Computed values

gas-phase reaction Mg(SMe)2 → Mg(SMe) + SMe / ωB97M-V//PBE0-D3(BJ) (remark: not checked against measurements) / enthalpy of bond dissociation at 298 K: 312.5 kJ/mol / free energy change ΔG for the reaction at 298 K, 1 bar: 268 kJ/mol / free energy change ΔG for the reaction at 500 K, 1 bar: 234 kJ/mol / free energy change ΔG for the reaction at 700 K, 1 bar: 200 kJ/mol
α-cristobalite SiO₂(101) surface with a single-silanol density of 4.9 nm⁻², reaction O-Hf(NEt2)3* + H2O → O-Hf(NEt2)2(OH)* + HNEt2 (co-reactant's ligand exchange; following O-H* + Hf(NEt2)4 → O-Hf(NEt2)3* + HNEt2; the grafted Hf is bonded to one O and one OH of the surface), 1.63 nm² slab cell / r2SCAN+rVV10 / length of the newly formed Hf-O bond in the product: 2.02 Å / length of the newly formed H-O bond in the product: 0.98 Å
cyclo[C(CH2CH3)(SiI3)CHCHCHCH] adsorbed on Ru/Si-terminated CsCl-type RuSi(110) / rev-vdW-DF2 (remark: this method missed its lab check on binding energies) / harmonic free energy of adsorption at 10 Pa and 200 °C: 0.03 eV / harmonic free energy of adsorption at 10 Pa and 300 °C: 0.32 eV / harmonic free energy of adsorption at 10 Pa and 400 °C: 0.61 eV
InGaZnO₄ in the amorphous state, O atom (bonded to 2 Ga and 1 Zn; 3.94 Å from the defect) at an O vacancy holding one H (charge +1; as H on metal; the missing O was bonded to 2 In and 1 Ga; nearest metals Ga at 1.8 Å, In at 2.2 Å, In at 3.0 Å, Ga at 3.7 Å and Ga at 3.7 Å) / r²SCAN (remark: such values missed their lab check; a learned potential made the glass) / C_Q(¹⁷O): 5.49 MHz / electric-field-gradient (EFG) asymmetry η: 0.75
free pair of neutral yttrium and technetium atoms, lowest state found, impact parameter b = 0, vs. Ecm / scalar-relativistic Hartree-Fock (remark: not checked against measurements) / r_min at 3 eV: 1.957 Å / r_min at 10 eV: 1.645 Å / r_min at 30 eV: 1.397 Å / r_min at 100 eV: 1.136 Å / r_min at 300 eV: 0.909 Å / r_min at 1000 eV: 0.662 Å
polar o-Hf₀.₅Zr₀.₅O₂ with 6.25% of the cations replaced by Eu and 1.56% of the O sites left vacant as compensation, zero external stress, random alloy modelled by one Hf₁₅Zr₁₅Eu₂O₆₃ SQS / r2SCAN+rVV10 / V/N_cation: 33.97 Å³ / mean polar displacement of the anions from their fluorite sites: 0.275 Å
gaseous InCp, name: (cyclopentadienyl)indium / ωB97X-D3(BJ) / Hirshfeld charge on In: 0.29 e / Cp ligand charge (Hirshfeld): -0.28 e
amorphous In-Ga-Zn oxide (In:Ga:Zn = 1:3:2), O atom (bonded to 2 Ga and 1 Zn; 2.76 Å from the defect) at interstitial H (charge -1; as H on metal; nearest metals Ga at 1.5 Å, Zn at 2.5 Å, In at 2.5 Å, Ga at 3.0 Å and Zn at 3.4 Å) / HSE06 on r2SCAN geometries (remark: such values missed their lab check; a learned potential made the glass; usually not the lowest form at this charge) / C_Q(¹⁷O): 5.91 MHz
Cl-covered Mo(110) at a coverage of 3.6 Cl atoms/nm², starting from the clean surface, lateral cell area of 0.84 nm² / rev-vdW-DF2//r2SCAN+rVV10 (remark: r2SCAN+rVV10 missed its lab check on level shifts) / surface work function: 4.67 eV / ΔWF vs. unmodified surface: -0.11 eV
zinc blende silicon carbide, hydrogen substituting for carbon, charge state +1, off-site H (interstitial–vacancy-like), free-carrier scattering neglected, defect concentration 1×10²⁰ cm⁻³ / PBEsol (partly with r2SCAN force constants) + T-matrix and Boltzmann transport (remark: the same calculation in r2SCAN missed its lab check on dopants that give free carriers; the defect's scattering is probably a little low; from a small supercell, whose images affect the defect strongly) / defect contribution to the mean phonon scattering rate at 2 THz: 1.6 ns⁻¹ / defect contribution to the mean phonon scattering rate at 3 THz: 15 ns⁻¹ / defect contribution to the mean phonon scattering rate at 4 THz: 140 ns⁻¹ / defect contribution to the mean phonon scattering rate at 6 THz: 160 ns⁻¹ / defect contribution to the mean phonon scattering rate at 8 THz: 130 ns⁻¹ / defect contribution to the mean phonon scattering rate at 12 THz: 100 ns⁻¹
gaseous triethylarsine (AsEt3), As atom (bonded to 3 C), one molecule in free space / HSE06 ΔSCF on r2SCAN+rVV10 geometries (remark: its lab check passed, but lacked some of these elements; its calibration, in a metal, may not carry over) / As 3d5/2 photoelectron peak position on a vacuum-referenced binding-energy scale calibrated with one experimental line: 47.28 eV
(1̄11)-oriented monoclinic HfO₂ after surface hydroxylation (2.3 × 10¹⁴ terminal and 2.3 × 10¹⁴ bridging OH groups/cm²), surface Hf atom (bonded to 6 O, and to N of the adsorbate; 1.6 Å below the adsorbate-free surface's top heavy atom) beside the adsorbed product of the step O-H* + SiMe2(NMe2)2 → O-SiMe2(NMe2)* + HNMe2, at a coverage of 0.76/nm² / r2SCAN on r2SCAN+rVV10 geometries (remark: the product may have lower forms) / net Bader charge of the hafnium atom in the ground state: 2.66 e / Bader atomic charge q(Hf) in the core-hole final state, hole charge counted: 2.77 e
clean Si(001)-(2×1) with one P substituted at the closest like top-layer site that is not bonded to the reaction site, reaction SiH3CH3(g) → SiH2CH3* + H* (dissociative adsorption) at the two atoms of one dimer (bare Si and bare Si), 2.36 nm² slab cell / r2SCAN+rVV10 / TS distance between the two Si atoms that become bonded: 2.84 Å / TS distance between the H and Si atoms that become bonded: 1.59 Å / TS bond length of the Si–H bond that is cleaved: 1.74 Å / lower bound on the imaginary mode frequency at the first-order saddle point: 149 cm-1
clean Ru(0001), reaction Ru(EtCp)2 → C14H17Ru* + H* (by C-H scission; Ru(EtCp)2 = bis(ethylcyclopentadienyl)ruthenium) at a full inhibitor layer of N,N-dimethylaniline (bound by PhNMe2 → C8H10N* + ½ H2; 1.9 per nm²), 1.57 nm² slab cell, gas phase at 10 Pa / transition-state theory on rev-vdW-DF2//r2SCAN+rVV10 (remark: not checked against measurements; assumes that the H is carried off; with estimated vibrations) / log10 of the net turnover frequency in s⁻¹ at 150 °C, neglecting competing reactions: -9.2 / log10 of the net turnover frequency in s⁻¹ at 250 °C, neglecting competing reactions: -7.7 / log10 of the net turnover frequency in s⁻¹ at 350 °C, neglecting competing reactions: -6.7
La/Ta co-substituted Pca2₁ ZrO₂ (La on 3.12% of cation sites, Ta on 3.12% of cation sites), zero stress, single Zr₃₀LaTaO₆₄ SQS, homogeneous polarization switching via Pbcm, O ions crossing the cation planes / DFT-LDA (remark: the same calculation in r2SCAN+rVV10 missed its lab check; real films switch at far lower fields) / intrinsic coercive field from max. dE/dP along the path, forward switching: 14.6 MV/cm / intrinsic coercive field from the maximum slope of the switching path, backward: 15.2 MV/cm
interstitially incorporated Ru in amorphous Y₂Si₂O₇, charge state +3, EF at midgap, averaged over the lowest-energy site of each cell / PBEsol on r2SCAN geometries (remark: not checked against measurements; a learned potential made the glass) / solution energy relative to bulk Ru: 4.72 eV / solution energy referenced to the isolated Ru atom: -3.05 eV
*RuCl(CO) decomposition to *RuCl + *CO over the Al-terminated (100) facet of RuAl already covered by 5.6 I adatoms per nm², simulation cell of 1.07 nm² in the surface plane / harmonic transition-state theory on RPBE//rev-vdW-DF2 (remark: the surface itself rearranges; the barrier may be too high, as the path starts above the reactants' lowest state; the saddle has no imaginary mode on a rigid slab) / log10 of the reverse rate coefficient in s⁻¹ per surface site at 300 °C, for unit coverages of the reacting species: 5.7
HfO₂/SiO₂/(110) Si heterostructure, mean line of the regular Si atoms inside the amorphous SiO2 on the channel's lower face in a stack / PBEsol on HSE06 geometries (remark: one small model of the interface; the frozen core made Si's shifts 12% too large in test molecules) / standard deviation of the initial-state Si 2p core-level shift across atoms: 0.23 eV
single Ag atom on freestanding pristine hexagonal bilayer SiO₂, adatom binding site, substrate supercell of 84 atoms / r2SCAN+rVV10 / HOMO level, with the atom-side vacuum level as zero: -4.59 eV / energy of the lowest unoccupied state referenced to the atom-side vacuum level: -3.37 eV
amorphous phase of In-Ga-Zn-O with 1:1:4 cation stoichiometry, O atom (bonded to 2 Ga and 1 Zn at 1.83 to 1.96 Å), non-defective cell, melt-quench realization 2 / HSE06 on r2SCAN geometries (remark: such values missed their lab check; a learned potential made the glass) / C_Q(¹⁷O): 4.99 MHz
t-phase (P42/nmc) ZrO₂ with Al and Gd dopants on 6.25% and 6.25% of the cation sites and compensating vacancies on 3.12% of the O sublattice, zero external stress, random alloy modelled by one Zr₂₈Al₂Gd₂O₆₂ SQS / DFT-LDA (remark: not checked against measurements) / pseudocubic lattice parameter, shortest axis: 5.034 Å / length of the middle pseudocubic axis: 5.062 Å / longest cell edge in the pseudocubic setting: 5.067 Å
GaN(0001), with three F for every four top Ga atoms, reaction Ga* + F* + Al(CH3)3(g) → Ga(CH3)* + AlF(CH3)2(g) at a top Ga atom (originally bonded to 3 N and 3 F), lateral cell area of 1.40 nm² / RPBE//r2SCAN+rVV10 (remark: not checked against measurements; the polar slab has an unscreened field) / reaction energy of ligand uptake: -1.20 eV
aqueous [Cd(C2O4)(H2O)4], octahedral, singlet, ligand bound by 2 carboxyl O; ligand, in any protonation state: oxalate / B3LYP-D4/C-PCM with 12 explicit outer waters / Cd–O(ligand carboxyl) bond distance (mean): 2.311 Å / average cadmium–water bond length: 2.345 Å / number of solute–H···OH₂ hydrogen bonds to the outer waters: 8 / no. of H-bonds accepted from outer H₂O: 6
AlN(0001) surface with 3/4 ML NH₂ and 1/4 ML NH₃ atop Al, after substitution of F for 3.0 NH₂ per nm², reaction NH2(surface) + HF(g) → F(surface) + NH3(g), lateral cell area of 1.00 nm² / RPBE//r2SCAN+rVV10 (remark: not checked against measurements; the polar slab has an unscreened field) / cumulative average reaction energy up to this coverage, starting from zero: -1.85 eV / mean reaction energy between 1.0 nm⁻² and this coverage: -1.80 eV
clean Mo(110) compared with amorphous SiO₂ with an OH density of 4.1 nm⁻², initial uptake of Mo(CO)6 after the inhibitor HCOOH (100 Pa; a layer with a one-molecule gap in each cell wherever it stays), P_prec = 10 Pa / transition-state theory on rev-vdW-DF2//r2SCAN+rVV10 (no better than guessing on published processes) (remark: this method missed its lab check on sticking probabilities; first steps on ideal surfaces, not a film's selectivity; one patch of a glass that a learned potential made; the slab has a lower form; this approach missed its lab check on selectivity; uptake on SiO2 is rough) / log10 of the Mo(110)/SiO₂ uptake rate ratio at 150 °C: -3.8
CH₃CH(CH₃)NC(CH₂)NCH(CH₃)CH₃(ads) → CH₃CH(CH₃)NCCH₂(ads) + CH₃CH(CH₃)N(ads) on NiSi₂(111) with Si termination / optB88-vdW//rev-vdW-DF2 (remark: the same calculation in rev-vdW-DF2 missed its lab check) / forward barrier Ea,fwd, referenced to the adsorbed reactant: 0.93 eV
otherwise adsorbate-free GaN(101̄0) surface, reaction NH3(g) + CH3* → NH2* + CH4(g) (exchange with a surface group; the molecule's H atom bonds to the surface group's C atom, and the rest of the molecule stays on the surface) at a surface Al atom next to N, neighbouring N capped by H, 1.32 nm² simulation cell / r2SCAN+rVV10 (remark: not checked against measurements) / activation barrier from the adsorbed state: 1.32 eV / ETS − E(separated reactants): -0.41 eV / Ea,rev (from adsorbed products): 0.77 eV
Rh(CO) adsorbed on the Rh(111) surface precovered with 9.9 × 10^14 AlCl/cm², simulation cell of 1.01 nm² in the surface plane / optB88-vdW//rev-vdW-DF2 (remark: the same calculation in rev-vdW-DF2 missed its lab check on clean surfaces; the surface itself rearranges; the layer rearranges into a higher form than its reference, and a lower one may exist) / E_f (vs. Rh(s), CH₄(g), H₂O(g), H₂(g)): 1.95 eV / adsorption energy difference from the bare surface (positive if weaker): 0.03 eV
a free-standing (112) film of 8 cation layers cut from tetragonal (P42/nmc) ZrO2, indexed on a 3.6 × 3.6 × 5.2 Å cell, with 1 H2O taken up on each face per 37 Å² cell / PBEsol on r2SCAN+rVV10 geometries (remark: not checked against measurements; it may have no barrier to the lower form; sensitive to the arrangement of H; only metastable) / vacuum-level difference ΔE_vac between the two sides (absolute value): 0.01 eV
bare Ag(111), ordered monolayer of the thiol C6H6S (R-SH → RS* + ½ H2, R = phenyl), 4.63 molecules per nm², 2 per cell / optB88-vdW on rev-vdW-DF2 geometries (remark: not checked against measurements; noisy by about 0.05 eV) / surface work function prior to functionalisation: 4.79 eV
non-crystalline Si₃N₄ with 4.3 surface NH₂ and 4.3 surface NH per square nanometer, tetrakis(dimethylamido)hafnium adsorbed on a full inhibitor layer of methanesulfonic acid (bound by MeSO3H + NH2* → CH3SO3* + NH3; 3.4 per nm²), lateral cell area: 1.16 nm² / HSE06-D3(BJ)//r2SCAN+rVV10 (remark: not checked against measurements; one patch of a glass that a learned potential made; the slab has a lower form) / non-dissociative adsorption energy (negative if bound): -0.85 eV
gas-phase dissociation Si(tBu)F2⁻ → Si(tBu)F + F⁻ / ωB97M-V//ωB97X-D3(BJ) (remark: not checked against measurements) / dissociation energy (T = 0 K): 3.59 eV